[r²SCAN+rVV10 shifted to the HSE06 gap] C6H12Br2N4NiO2 (P2_1/c, monoclinic): photon energy at which the direct absorption coefficient reaches 1 μm⁻¹ = 4.54 eV, calculated absorption onset energy minus bandgap = 0.00 eV, photon energy at which the direct absorption coefficient reaches 10 μm⁻¹ = 6.01 eV, direct-transition absorption coefficient α(589 nm) = 0.00 per μm, ideal PCE at 0.5 μm absorber thickness (direct transitions only) = 0.0 %
[r²SCAN+rVV10 shifted to the HSE06 gap] C8H4Cu3N7 (C2/c, monoclinic): photon energy at which the direct absorption coefficient reaches 1 μm⁻¹ = 3.10 eV, calculated absorption onset energy minus bandgap = 0.03 eV, photon energy at which the direct absorption coefficient reaches 10 μm⁻¹ = 3.97 eV, direct-transition absorption coefficient α(589 nm) = 0.00 per μm, ideal PCE at 0.5 μm absorber thickness (direct transitions only) = 3.3 %
[r²SCAN shifted to the HSE06 gap] RbC2N3 (P2_1/c, monoclinic): photon energy at which the direct absorption coefficient reaches 1 μm⁻¹ = 5.15 eV, calculated absorption onset energy minus bandgap = 0.21 eV, photon energy at which the direct absorption coefficient reaches 10 μm⁻¹ = 5.15 eV, direct-transition absorption coefficient α(589 nm) = 0.00 per μm, ideal PCE at 0.5 μm absorber thickness (direct transitions only) = 0.0 %
[r²SCAN+U shifted to the HSE06 gap] CrMgSi2O6 (P2_1/c, monoclinic): photon energy at which the direct absorption coefficient reaches 1 μm⁻¹ = 3.34 eV, calculated absorption onset energy minus bandgap = 0.07 eV, photon energy at which the direct absorption coefficient reaches 10 μm⁻¹ = 6.55 eV, direct-transition absorption coefficient α(589 nm) = 0.00 per μm, ideal PCE at 0.5 μm absorber thickness (direct transitions only) = 1.1 %
[r²SCAN shifted to the HSE06 gap] Au2RbF7 (C2/c, monoclinic): photon energy at which the direct absorption coefficient reaches 1 μm⁻¹ = 4.17 eV, calculated absorption onset energy minus bandgap = 0.23 eV, photon energy at which the direct absorption coefficient reaches 10 μm⁻¹ = 4.73 eV, direct-transition absorption coefficient α(589 nm) = 0.00 per μm, ideal PCE at 0.5 μm absorber thickness (direct transitions only) = 0.0 %
[r²SCAN shifted to the HSE06 gap] cesium yttrium pyrophosphate (P2_1/c, monoclinic): photon energy at which the direct absorption coefficient reaches 1 μm⁻¹ = 7.97 eV, calculated absorption onset energy minus bandgap = 1.03 eV, photon energy at which the direct absorption coefficient reaches 10 μm⁻¹ = 8.19 eV, direct-transition absorption coefficient α(589 nm) = 0.00 per μm, ideal PCE at 0.5 μm absorber thickness (direct transitions only) = 0.0 %
[r²SCAN shifted to the HSE06 gap] Sb7O5F11 (C2, monoclinic): photon energy at which the direct absorption coefficient reaches 1 μm⁻¹ = 5.18 eV, calculated absorption onset energy minus bandgap = 0.12 eV, photon energy at which the direct absorption coefficient reaches 10 μm⁻¹ = 5.37 eV, direct-transition absorption coefficient α(589 nm) = 0.00 per μm, ideal PCE at 0.5 μm absorber thickness (direct transitions only) = 0.0 %
[r²SCAN+U shifted to the HSE06 gap] InFeLa2O6 (P2_1/c, monoclinic): photon energy at which the direct absorption coefficient reaches 1 μm⁻¹ = 3.87 eV, calculated absorption onset energy minus bandgap = 0.36 eV, photon energy at which the direct absorption coefficient reaches 10 μm⁻¹ = 4.52 eV, direct-transition absorption coefficient α(589 nm) = 0.00 per μm, ideal PCE at 0.5 μm absorber thickness (direct transitions only) = 0.2 %
[r²SCAN+rVV10 shifted to the HSE06 gap] C14H10Cl2Fe2O4Si (C2/c, monoclinic): photon energy at which the direct absorption coefficient reaches 1 μm⁻¹ = 4.43 eV, calculated absorption onset energy minus bandgap = 0.04 eV, photon energy at which the direct absorption coefficient reaches 10 μm⁻¹ = 4.45 eV, direct-transition absorption coefficient α(589 nm) = 0.00 per μm, ideal PCE at 0.5 μm absorber thickness (direct transitions only) = 0.0 %
[r²SCAN shifted to the HSE06 gap] BaNbVO6 (P3): photon energy at which the direct absorption coefficient reaches 1 μm⁻¹ = 4.39 eV, calculated absorption onset energy minus bandgap = 0.17 eV, photon energy at which the direct absorption coefficient reaches 10 μm⁻¹ = 4.49 eV, direct-transition absorption coefficient α(589 nm) = 0.00 per μm, ideal PCE at 0.5 μm absorber thickness (direct transitions only) = 0.0 %
[r²SCAN shifted to the HSE06 gap] CaTiP2O8 (C2/m, monoclinic): photon energy at which the direct absorption coefficient reaches 1 μm⁻¹ = 4.16 eV, calculated absorption onset energy minus bandgap = 0.08 eV, photon energy at which the direct absorption coefficient reaches 10 μm⁻¹ = 4.75 eV, direct-transition absorption coefficient α(589 nm) = 0.00 per μm, ideal PCE at 0.5 μm absorber thickness (direct transitions only) = 0.0 %
[r²SCAN shifted to the HSE06 gap] AlK2HF4 (P4/mmm, tetragonal): photon energy at which the direct absorption coefficient reaches 1 μm⁻¹ = 8.05 eV, calculated absorption onset energy minus bandgap = 0.62 eV, photon energy at which the direct absorption coefficient reaches 10 μm⁻¹ = 8.38 eV, direct-transition absorption coefficient α(589 nm) = 0.00 per μm, ideal PCE at 0.5 μm absorber thickness (direct transitions only) = 0.0 %
[r²SCAN+rVV10 shifted to the HSE06 gap] AuFr3Cl2 (Immm, orthorhombic): photon energy at which the direct absorption coefficient reaches 1 μm⁻¹ = 3.58 eV, calculated absorption onset energy minus bandgap = 0.17 eV, photon energy at which the direct absorption coefficient reaches 10 μm⁻¹ = 3.75 eV, direct-transition absorption coefficient α(589 nm) = 0.00 per μm, ideal PCE at 0.5 μm absorber thickness (direct transitions only) = 0.9 %
[r²SCAN+rVV10 shifted to the HSE06 gap] Cs4Cl3F (Cmmm, orthorhombic): photon energy at which the direct absorption coefficient reaches 1 μm⁻¹ = 6.28 eV, calculated absorption onset energy minus bandgap = 0.14 eV, photon energy at which the direct absorption coefficient reaches 10 μm⁻¹ = 6.82 eV, direct-transition absorption coefficient α(589 nm) = 0.00 per μm, ideal PCE at 0.5 μm absorber thickness (direct transitions only) = 0.0 %
[r²SCAN+rVV10 shifted to the HSE06 gap] sodium hexabromorhenate (R-3, rhombohedral): photon energy at which the direct absorption coefficient reaches 1 μm⁻¹ = 2.94 eV, calculated absorption onset energy minus bandgap = 0.18 eV, photon energy at which the direct absorption coefficient reaches 10 μm⁻¹ = 3.12 eV, direct-transition absorption coefficient α(589 nm) = 0.00 per μm, ideal PCE at 0.5 μm absorber thickness (direct transitions only) = 4.5 %
[r²SCAN+rVV10 shifted to the HSE06 gap] C28H22Cl2CuN6O2S2 (P-1, triclinic): photon energy at which the direct absorption coefficient reaches 1 μm⁻¹ = 3.51 eV, calculated absorption onset energy minus bandgap = 0.19 eV, photon energy at which the direct absorption coefficient reaches 10 μm⁻¹ = 4.39 eV, direct-transition absorption coefficient α(589 nm) = 0.00 per μm, ideal PCE at 0.5 μm absorber thickness (direct transitions only) = 1.1 %
[r²SCAN shifted to the HSE06 gap] TaBiRa2O6 (C2/m, monoclinic): photon energy at which the direct absorption coefficient reaches 1 μm⁻¹ = 3.89 eV, calculated absorption onset energy minus bandgap = 0.10 eV, photon energy at which the direct absorption coefficient reaches 10 μm⁻¹ = 4.35 eV, direct-transition absorption coefficient α(589 nm) = 0.00 per μm, ideal PCE at 0.5 μm absorber thickness (direct transitions only) = 0.1 %
[r²SCAN+rVV10 shifted to the HSE06 gap] YBr2Cl (C2/m): photon energy at which the direct absorption coefficient reaches 1 μm⁻¹ = 5.28 eV, calculated absorption onset energy minus bandgap = 0.29 eV, photon energy at which the direct absorption coefficient reaches 10 μm⁻¹ = 5.51 eV, direct-transition absorption coefficient α(589 nm) = 0.00 per μm, ideal PCE at 0.5 μm absorber thickness (direct transitions only) = 0.0 %
[r²SCAN shifted to the HSE06 gap] K2Ba(NO2)4 (C2/m): photon energy at which the direct absorption coefficient reaches 1 μm⁻¹ = 4.25 eV, calculated absorption onset energy minus bandgap = 0.10 eV, photon energy at which the direct absorption coefficient reaches 10 μm⁻¹ = 4.57 eV, direct-transition absorption coefficient α(589 nm) = 0.00 per μm, ideal PCE at 0.5 μm absorber thickness (direct transitions only) = 0.0 %
[r²SCAN+rVV10 shifted to the HSE06 gap] Cd2RbCs3Br8 (P-3m1, trigonal): photon energy at which the direct absorption coefficient reaches 1 μm⁻¹ = 4.70 eV, calculated absorption onset energy minus bandgap = 0.02 eV, photon energy at which the direct absorption coefficient reaches 10 μm⁻¹ = 5.41 eV, direct-transition absorption coefficient α(589 nm) = 0.00 per μm, ideal PCE at 0.5 μm absorber thickness (direct transitions only) = 0.0 %
[r²SCAN shifted to the HSE06 gap] LiTlB2F8 (R-3, rhombohedral): photon energy at which the direct absorption coefficient reaches 1 μm⁻¹ = 7.63 eV, calculated absorption onset energy minus bandgap = 0.44 eV, photon energy at which the direct absorption coefficient reaches 10 μm⁻¹ = 7.64 eV, direct-transition absorption coefficient α(589 nm) = 0.00 per μm, ideal PCE at 0.5 μm absorber thickness (direct transitions only) = 0.0 %
[r²SCAN+rVV10 shifted to the HSE06 gap] C10H11FeN4O3S (P-1): photon energy at which the direct absorption coefficient reaches 1 μm⁻¹ = 3.39 eV, calculated absorption onset energy minus bandgap = 0.00 eV, photon energy at which the direct absorption coefficient reaches 10 μm⁻¹ = 3.42 eV, direct-transition absorption coefficient α(589 nm) = 0.00 per μm, ideal PCE at 0.5 μm absorber thickness (direct transitions only) = 1.7 %
[r²SCAN shifted to the HSE06 gap] YSiF7 (P2_1, monoclinic): photon energy at which the direct absorption coefficient reaches 1 μm⁻¹ = 10.28 eV, calculated absorption onset energy minus bandgap = 0.09 eV, photon energy at which the direct absorption coefficient reaches 10 μm⁻¹ = 10.63 eV, direct-transition absorption coefficient α(589 nm) = 0.00 per μm, ideal PCE at 0.5 μm absorber thickness (direct transitions only) = 0.0 %
[r²SCAN+rVV10 shifted to the HSE06 gap] C12H13BrO2 (C2, monoclinic): photon energy at which the direct absorption coefficient reaches 1 μm⁻¹ = 5.07 eV, calculated absorption onset energy minus bandgap = 0.02 eV, photon energy at which the direct absorption coefficient reaches 10 μm⁻¹ = 5.27 eV, direct-transition absorption coefficient α(589 nm) = 0.00 per μm, ideal PCE at 0.5 μm absorber thickness (direct transitions only) = 0.0 %
[r²SCAN+rVV10 shifted to the HSE06 gap] Sn2PuInCl8 (P-1, triclinic): photon energy at which the direct absorption coefficient reaches 1 μm⁻¹ = 3.22 eV, calculated absorption onset energy minus bandgap = 0.39 eV, photon energy at which the direct absorption coefficient reaches 10 μm⁻¹ = 5.10 eV, direct-transition absorption coefficient α(589 nm) = 0.00 per μm, ideal PCE at 0.5 μm absorber thickness (direct transitions only) = 1.6 %
[r²SCAN shifted to the HSE06 gap] Y3Ge6N11 (P4bm): photon energy at which the direct absorption coefficient reaches 1 μm⁻¹ = 4.32 eV, calculated absorption onset energy minus bandgap = 0.28 eV, photon energy at which the direct absorption coefficient reaches 10 μm⁻¹ = 4.95 eV, direct-transition absorption coefficient α(589 nm) = 0.00 per μm, ideal PCE at 0.5 μm absorber thickness (direct transitions only) = 0.0 %
[r²SCAN+U shifted to the HSE06 gap] FeCdLi2F6 (P1, triclinic): photon energy at which the direct absorption coefficient reaches 1 μm⁻¹ = 5.74 eV, calculated absorption onset energy minus bandgap = 3.11 eV, photon energy at which the direct absorption coefficient reaches 10 μm⁻¹ = 7.05 eV, direct-transition absorption coefficient α(589 nm) = 0.00 per μm, ideal PCE at 0.5 μm absorber thickness (direct transitions only) = 0.2 %
[r²SCAN+rVV10 shifted to the HSE06 gap] C8H14O2N2 (P-1, triclinic): photon energy at which the direct absorption coefficient reaches 1 μm⁻¹ = 6.54 eV, calculated absorption onset energy minus bandgap = 0.31 eV, photon energy at which the direct absorption coefficient reaches 10 μm⁻¹ = 6.77 eV, direct-transition absorption coefficient α(589 nm) = 0.00 per μm, ideal PCE at 0.5 μm absorber thickness (direct transitions only) = 0.0 %
[r²SCAN shifted to the HSE06 gap] Ra2EuBiO6 (R-3): photon energy at which the direct absorption coefficient reaches 1 μm⁻¹ = 3.47 eV, calculated absorption onset energy minus bandgap = 0.16 eV, photon energy at which the direct absorption coefficient reaches 10 μm⁻¹ = 4.89 eV, direct-transition absorption coefficient α(589 nm) = 0.00 per μm, ideal PCE at 0.5 μm absorber thickness (direct transitions only) = 1.3 %
[r²SCAN+rVV10 shifted to the HSE06 gap] TaPbRbS4 (P2_1/m, monoclinic): photon energy at which the direct absorption coefficient reaches 1 μm⁻¹ = 3.44 eV, calculated absorption onset energy minus bandgap = 0.14 eV, photon energy at which the direct absorption coefficient reaches 10 μm⁻¹ = 3.60 eV, direct-transition absorption coefficient α(589 nm) = 0.00 per μm, ideal PCE at 0.5 μm absorber thickness (direct transitions only) = 1.4 %
[r²SCAN+rVV10 shifted to the HSE06 gap] SrN2H6I2 (C2/m, monoclinic): photon energy at which the direct absorption coefficient reaches 1 μm⁻¹ = 5.02 eV, calculated absorption onset energy minus bandgap = 0.09 eV, photon energy at which the direct absorption coefficient reaches 10 μm⁻¹ = 5.79 eV, direct-transition absorption coefficient α(589 nm) = 0.00 per μm, ideal PCE at 0.5 μm absorber thickness (direct transitions only) = 0.0 %
[r²SCAN shifted to the HSE06 gap] Mg3Rb4F10 (I4/mmm, tetragonal): photon energy at which the direct absorption coefficient reaches 1 μm⁻¹ = 9.05 eV, calculated absorption onset energy minus bandgap = 0.15 eV, photon energy at which the direct absorption coefficient reaches 10 μm⁻¹ = 10.26 eV, direct-transition absorption coefficient α(589 nm) = 0.00 per μm, ideal PCE at 0.5 μm absorber thickness (direct transitions only) = 0.0 %